First-principles data

* Na4Mn3TaS8 (space group R-3m): r2SCAN formation energy from the elements -1.22 eV atom⁻¹
* Ba6PSe2Cl3 (space group C2/m): r2SCAN+rVV10 formation energy from the elements -2.23 eV atom⁻¹